When ordered Sc0.75Al0.25N in #166 is calculated with DFT-PBE (remark: doubtful: it includes the strain energy of another functional's geometry), the formation enthalpy is -1.7 eV per atom.
We ran WC on Sn2SiGe3 in P3m1 (remark: doubtful: it includes the strain energy of another functional's geometry) and found that its formation enthalpy is 0.1 eV per atom.
We ran vdW-DF-cx on the (110) surface of TaP in I41md (8.2 Å film) and found that its work function φ is 4.2 eV.
When a two-dimensional crystal of lead tin iodide PbSnI6 in #146 (2L) is calculated with r2SCAN+rVV10, the E_vac − E_CBM is 5.4 eV.
We ran rVV10 on a Nb substitutional on Ta in tantalum tungsten oxide TaWO4 in #187 (sublattice concentration 1/4) and found that its near-Fermi-level density of states (DOS, window half-width ≈ 0.4 eV) is 0.335 states/eV per atom.
When the (010) surface of ZrTiSi4 in Amm2 (7.1 Å film) is calculated with optB88-vdW, the near-Fermi-level density of states (DOS, window half-width ≈ 0.2 eV) is 0.639 states/eV per atom.
When ordered Sc0.5Ga0.5N(11-20) in #166 (7.7 Å thick film) is calculated with PET-OMAD-S (machine-learned potential), the surface energy σ is 2.3 J/m².
We ran vdW-DF-cx on the niobium tungsten sulfide NbWS4 in #8 (remark: doubtful: it includes the strain energy of another functional's geometry) and found that its formation enthalpy is -1.2 eV per atom.
We ran HSE03 on an As substitutional on S (4-fold site) in BiCdS2Br in #12 (sublattice concentration 1/12) and found that its net spin magnetisation per cell is 1 Bohr magnetons and its maximum local spin moment is 0.247 Bohr magnetons.
We ran PBE+D3(BJ) on Al2AsBi(11-20) in #160 (8.5 Å thick film) and found that its ionization potential is 4.7 eV.
When K2CdZnBi2 intermetallic in #187 is calculated with DFT-PBEsol, the cell parameter a is 4.807 Å, the unit cell dimension c is 10.42 Å, the theoretical density is 5.366 g cm⁻³, the avg. NN distance r_NN is 3.107 Å and the minimum atomic pair distance r_min is 2.776 Å.
We ran DFT-PBE on a neutral missing Nb atom in WC-type NbN (36-atom supercell) and found that its average outward displacement of the defect's nearest neighbors is 0.114 Å and its largest atomic shift in the host crystal is 0.162 Å.
When ordered W0.5Mo0.5Te2 in #59 is calculated with SevenNet-l3i5 (machine-learned potential) (remark: doubtful: it includes the strain energy of another functional's geometry), the formation enthalpy is -0.2 eV per atom.
We ran HSE06@PBE on Ge substituting for B in Al5BN6 in R3 (1 in 4) and found that its calculated largest energy gap near the Fermi level is 3.271 eV, its calculated E_gap (HOMO-LUMO) is 1.165 eV, its net spin magnetisation per cell is 1 Bohr magnetons and its maximum local spin moment is 0.168 Bohr magnetons.
We ran DFT-PBEsol on a neutral Li antisite on the Pd site in Li2PdIn intermetallic in #216 (32-atom supercell) and found that its near-Fermi-level density of states (DOS, window half-width ≈ 0.4 eV) is 0.372 states/eV per atom.
When phenacite-type Ge3N4 is calculated with PBEsol0, the calculated largest energy gap near the Fermi level is 4.430 eV and the calculated E_gap (HOMO-LUMO) is 4.430 eV.